We ran rev-vdW-DF2//r²SCAN+rVV10 on the reaction O-H* + O-Mg(OH)* → (O)2Mg* + H2O (condensation; following O-H* + MgCp2 → O-Mg(C5H5)* + CpH and then O-Mg(C5H5)* + H2O → O-Mg(OH)* + CpH; the grafted Mg is bonded to one O and two OH of the surface) on hydroxylated α-Al<sub>2</sub>O<sub>3</sub> (0001) with a bridging OH density of 15.3 nm⁻² (in-plane supercell area of 1.37 nm²) (remark: not checked against measurements) and found that its activation energy E<sub>a</sub> is 0.29 eV, its reverse barrier from the adsorbed products is 0.02 eV and its overall energy barrier including desorption (largest rise from any state to a subsequent one) is 1.31 eV.

We ran PBEsol ΔSCF on r²SCAN+rVV10 geometries on a C atom (in C8H21HfO4; bonded to 2 H, O and C; C-O 1.45 Å, C-C 1.51 Å) of reacted Hf(OEt)4 (turned into C8H21HfO4 (with H from the slab, on Ru)) on Ru(0001), with a full layer of H in fcc hollows (coverage 0.63 per nm²) (remark: not checked against measurements; other products may be lower) and found that its core-level C 1s binding-energy shift (relative to C bonded to 2 H, O and C in gaseous Hf(OEt)4, after adding the adsorbate-free surface's work function) is -0.40 eV.

We ran ωB97M-V//ωB97X-D3(BJ) on the gas-phase addition WOF4 + SiCl(CH3)3 → W(Si(CH3)3(O))ClF4 (remark: not checked against measurements) and found that its H(products) − H(reactants) at 298 K is -43.5 kJ mol⁻¹, its reaction Gibbs energy Δ<sub>r</sub>G at 100 °C and 1 bar is 15.4 kJ mol⁻¹, its reaction Gibbs energy Δ<sub>r</sub>G at 200 °C and 1 bar is 32.2 kJ mol⁻¹, its reaction Gibbs energy Δ<sub>r</sub>G at 300 °C and 1 bar is 49.0 kJ mol⁻¹ and its reaction Gibbs energy Δ<sub>r</sub>G at 400 °C and 1 bar is 65.8 kJ mol⁻¹.

When Cr replacing Mg (Cr<sub>Mg</sub>) in MgZn<sub>3</sub>Se<sub>4</sub> in #215 (ordered phase of the alloy) is calculated with HSE06 (remark: this method missed its lab check on levels), the zero-phonon energy for electron capture at a centre of charge +1 is 2.03 eV, the reorganization energy for electron capture by the q = +1 defect is 0.39 eV, the mean phonon energy ħω for electron capture at q = +1 is 24 meV, the Huang–Rhys factor S (lower bound, electron capture, q = +1) is 16.3, the classical CC-diagram barrier to nonradiative electron trapping by a defect of charge +1 is 1.72 eV and the emission peak energy for radiative electron capture in charge state +1 is 1.64 eV.

When (0001)-oriented wurtzite-type Al<sub>0.86</sub>B<sub>0.14</sub>N between Ti(0001) electrodes at zero bias (8-cation-layer film, minority cations ordered in zigzag chains, hcp-Ti electrodes strained to the film lattice, monodomain) is calculated with TASK on r²SCAN+rVV10 geometries (remark: the same calculation in HSE06 missed its lab check; an electrode reconstructed; an interface reacted), the electron barrier Φ<sub>e</sub> at the interface with negative bound polarization charge is 2.23 eV, the Schottky barrier for electrons Φ<sub>Bn</sub> (P toward the contact) is 2.18 eV, the depth of the valence-band maximum below the electrode Fermi level (P away from the interface) is 3.52 eV and the p-type Schottky barrier with polarisation pointing towards the interface is 3.56 eV.

When Ce-doped antipolar orthorhombic Pbca HfO<sub>2</sub> with 6.25% of the cation sites occupied by Ce (coherent with the (001) plane of the polar phase at +3% biaxial strain, in its own most stable orientation, one SQS supercell (Hf<sub>30</sub>Ce<sub>2</sub>O<sub>64</sub>)) is calculated with r2SCAN (remark: not checked against measurements), the shortest pseudocubic lattice parameter is 4.918 Å, the intermediate-length cell edge in the pseudocubic setting is 5.210 Å and the longest pseudocubic lattice constant is 5.426 Å.

We ran DD-RSH-CAM on an interstitial Pt atom (Pt<sub>i</sub>) in cuprite dicopper oxide (remark: the guest may have taken a host atom's site; this charge state isn't settled) and found that its shortest Pt–O bond length, q = +1 is 2.00 Å and its shortest Pt–O bond length, q = 0 is 2.01 Å.

When the complex formed by Mn replacing Ga and Ca replacing Ga (Mn<sub>Ga</sub>–Ca<sub>Ga</sub>) in hexagonal gallium(III) nitride (charge -1, spin 2, about Cs symmetry, nucleus: Ga with 4 N at 1.91 to 1.97 Å, 3.22 Å from the atom with the most spin, mean of 2 alike) is calculated with PBEsol on HSE06 geometries (remark: the isotropic part lacks core polarization), the ⁶⁹Ga isotropic hyperfine coupling is 32.6 MHz and the Ga-69 dipolar hyperfine constant A<sub>dip</sub> (A∥ = A<sub>iso</sub> + 2A_dip) is 1.97 MHz.

We ran r²SCAN+rVV10 on a parallel bilayer of GaSe-type AlS on GaS sliding from AbbA BccB to AbbA CaaC stacking (stacking listed bottom to top, anions in uppercase, layers strained to a common in-plane lattice constant) (remark: not checked against measurements) and found that its unit-cell parameter is 3.567 Å, its biaxial strain in the GaS layer is -0.27 %, its biaxial strain of the GaSe-type AlS layer is 0.27 %, its change in the electrostatic potential jump, upper minus lower vacuum is -2.3 mV, its 2D ferroelectric polarization (half the magnitude of the out-of-plane dipole change per area on switching) is 0.010 pC/m and its interlayer binding energy (in AbbA CaaC stacking) is 14.90 meV/Å².

We ran PBEsol on the band of the Si-O stretch of O bonded to Ru and Si (mixed with the Si-O stretch of OH bonded to Si; one mode per cell) at the reacting site after the step O-Ru(C5H5)* + HCOOH → O-Ru(O2CH)* + CpH (earlier: RuCp2 binds at O-H and loses Cp as CpH) on α-cristobalite SiO<sub>2</sub>(101) surface with 4.9 single silanol groups per nm² (in-plane cell area of 1.6 nm²) (remark: not checked against measurements; the product may have lower forms) and found that its per-cell infrared absorption intensity for light polarized normal to the surface is 300 km/mol.

We ran HSE06 on the complex formed by Al replacing Hf and Al replacing Hf (Al<sub>Hf</sub>–Al<sub>Hf</sub>) in monoclinic hafnium dioxide (net spin moment: 1 μB for charge -1, 0 μB for charge -2, metastable defect configuration for charge -1) (remark: one charge is never the lowest (negative U); such barriers missed their lab check, and real ones can be far lower) and found that its ΔE<sub>b</sub> for electron capture, q = -1 (classical, from potential energy curves along the configuration coordinate) is 1.02 eV.

We ran optB88-vdW//rev-vdW-DF2 on Al(hfac)I2 adsorbed on Al/Cu-terminated θ-CuAl2(101) (hfac: hexafluoroacetylacetonate) (remark: the same calculation in rev-vdW-DF2 missed its lab check on binding energies; some starts fell apart, so it may be short-lived) and found that its ΔG of adsorption at 200 °C and a pressure of 10 Pa, harmonic adsorbate model is -0.60 eV, its ΔG of adsorption at 300 °C and a pressure of 10 Pa, harmonic adsorbate model is -0.30 eV and its ΔG of adsorption at 400 °C and a pressure of 10 Pa, harmonic adsorbate model is 0.00 eV.

We ran r²SCAN with semicore states on an O atom (bonded to 3 In and 1 Ga at 2.01 to 2.28 Å) in amorphous indium-gallium oxide (3:1 In:Ga) (quenched structure 5, no defects) (remark: such values missed their lab check; a learned potential made the glass) and found that its oxygen-17 quadrupolar coupling C_Q is 2.60 MHz.

We ran DD-RSH-CAM on Sb replacing As (Sb<sub>As</sub>) in luzonite Ga<sub>3</sub>AlAs<sub>4</sub> (ordered phase of the alloy) and found that its only thermodynamically stable charge state is 0.00 e.

We ran r2SCAN on B migration by the interstitial mechanism in Ni2Si in Pnma (at the highest saddle for diffusion in three dimensions, B next to 5 Ni and 2 Si) and found that its lower local-mode energy ħω_⊥ of boron transverse to the path (frozen host) is 51 meV and its higher B vibrational frequency ħω normal to the jump path in a rigid host lattice is 115 meV.

When an O atom (bonded to 2 Ga and 1 Zn; 1.93 Å from the defect) at interstitial H (charge -1; as a hydroxyl; nearest metals Zn at 2.6 Å, In at 2.7 Å, Ga at 2.8 Å, In at 2.9 Å and In at 2.9 Å) in a-InGaZnO (In:Ga:Zn = 5:1:6) is calculated with r2SCAN (remark: such values missed their lab check; a learned potential made the glass; it may ionize in a larger cell; metals trap two of the electrons, and in HSE06 such forms are almost never as stable as charge +1), the oxygen-17 quadrupolar coupling C_Q is 4.82 MHz and the quadrupole asymmetry parameter η is 0.81.

We ran RPBE//rev-vdW-DF2 on the reaction Rh(acac)(cod)* + O* → Rh(CH3C(O)CHC(CH2)O)(cod)* + OH* on Rh(211) precovered with 7.9 O per nm² (1.78 nm² cell, acac: acetylacetonate, cod: 1,5-cyclooctadiene) (remark: the barrier may be too high, as the path starts above the reactants' lowest state; the layer rearranges into a higher form than its reference, and a lower one may exist; the clean surface was searched harder than the layer; it binds differently on the clean surface; the clean surface's cell may differ in width) and found that its TS energy shift, covered minus clean surface, gas-referenced is 2.82 eV.

When a Zn atom (bonded to 4 O; 2.16 Å from the defect) at an O vacancy (charge +2; the missing O was bonded to 1 In and 3 Zn; nearest metals Zn at 2.2 Å, In at 2.2 Å, Zn at 2.3 Å, Zn at 2.3 Å and In at 2.8 Å) in a-InGaZnO (In:Ga:Zn = 5:1:3) is calculated with HSE06 on r²SCAN geometries (remark: such values missed their lab check; a learned potential made the glass), the ⁶⁷Zn quadrupole coupling C_Q (eQV_zz/h) is 38.5 MHz.

We ran detailed balance with unit sticking on r²SCAN+rVV10//rev-vdW-DF2 on AlCl3* on Al/Ru-terminated RuAl(110) (remark: the same calculation in rev-vdW-DF2 missed its lab check on binding energies; the slab's lower magnetic state isn't used) and found that its log10 of the thermal desorption rate constant k<sub>des</sub> in s⁻¹ at 200 °C is -10.5, its log10 of the thermal desorption rate constant k<sub>des</sub> in s⁻¹ at 300 °C is -5.9 and its log10 of the thermal desorption rate constant k<sub>des</sub> in s⁻¹ at 400 °C is -2.7.

When a single Os atom adsorbed on the pristine β-Si<sub>3</sub>N<sub>4</sub>(0001) surface is calculated with r²SCAN+rVV10 (remark: this method missed its lab check on metal adatoms; the surface is metastable, as it has a lower form), the adatom adsorption energy, E<sub>ads</sub> = E(slab+atom) − E(slab) − E(atom) is -6.032 eV.

We ran RPBE//r²SCAN+rVV10 on the reaction H2(g) + Cl* → H* + HCl(g) (exchange with a surface group; the molecule's H atom bonds to the surface group's Cl atom, and the rest of the molecule stays on the surface) at a surface In atom on otherwise bare InP(110) (H adsorbed on a neighbouring P atom, 1.47 nm² slab cell) (remark: not checked against measurements) and found that its ΔE<sub>rxn</sub> from the separated reactants to the separated products is 0.99 eV.

When Fe<sub>i</sub> migration in zirconium in #194 is calculated with PBEsol on r²SCAN geometries (remark: the same calculation in r2SCAN missed its lab check), the highest saddle-point energy relative to the substitutional solute is 0.11 eV.

We ran r2SCAN on a Ga atom (neighbours O at 1.79, 1.79, 1.88 and 1.95 Å; nearest metal Ga at 2.62 Å; 2.44 Å from the defect) at an O vacancy (charge +2; the missing O was bonded to 2 Ga and 1 Zn; nearest metals Zn at 2.1 Å, Ga at 2.4 Å, Ga at 2.6 Å, Ga at 2.9 Å and Ga at 3.2 Å) in amorphous Ga-Zn oxide (Ga:Zn = 5:1) (remark: such values missed their lab check; a learned potential made the glass) and found that its ⁷¹Ga quadrupolar coupling constant C_Q is 31.0 MHz and its quadrupole asymmetry parameter η is 0.51.

We ran HSE06 on the complex formed by an interstitial O atom and N at a substitutional site (O<sub>i</sub>–N<sub>Ge</sub>) in α-germanium (at the measured lattice, charge 0, spin 1/2, about C1 symmetry, nucleus: Ge with 4 Ge at 2.44 to 2.45 Å, 2.45 Å from the atom with the most spin) (remark: rough, as it's sensitive to the k-mesh; the isotropic part lacks core polarization) and found that its principal HFCC A(⁷³Ge), smallest in magnitude is -0.26 MHz, its ⁷³Ge principal hyperfine coupling constant of intermediate magnitude is -1.22 MHz and its principal component of A(⁷³Ge) with the largest absolute value is -6.98 MHz.